DFT results

When Rb2CuCl3 (I4/mmm) is calculated with hybrid DFT (HSE06), the V/N is 31.6 Å^3/atom.
We ran DFT (r2SCAN) on tetragonal Sc4FeAl3 (P4/mmm) (+2.4% biaxial strain in the (001) plane, other dimensions held) and found that its mean nearest-neighbor separation is 2.892 Å, its shortest Al nearest-neighbour distance is 2.957 Å and its maximum distance from Al to its first-shell neighbors is 3.676 Å.
When cubic Mn2CoGe (F-43m) is calculated with r²SCAN-L (remark: doubtful), the heat of formation is -0.16 eV/atom.
When eta2-AlCu (+2.25% biaxial strain in the (001) plane, other dimensions held) is calculated with DFT-LDA, the N(E) within ~0.2 eV of EF is 0.218 states/eV per atom.
We ran hybrid DFT (HSE06) on tetragonal Ta2RuGe2 (P4/mbm) (on the lattice of Hf2RuGe2) and found that its calculated energy gap is 0.00 eV.
We ran mBJ on rhombohedral Mg7S5Se2 (R-3m) (-2.4% biaxial strain in the (0001) plane) and found that its electron band mass is 0.37 m_e.
We ran DFT (PBEsol) on orthorhombic Sn3Si6C (Imm2) (+0.5% biaxial strain in the (001) plane) (remark: doubtful: the k-mesh, or the interpolation on it, may be too coarse) and found that its N(E) within ~0.2 eV of EF is 0.133 states/eV per atom.
We ran hybrid DFT (HSE06) on orthorhombic Sc4SbS2 (Cmcm) (-4.5% biaxial strain in the (001) plane) and found that its N(E) within ~0.4 eV of EF is 0.390 states/eV per atom, its elastic strain energy is 40.14 meV per atom and its ⟨σ∥⟩ (tension positive) is -7.228 GPa.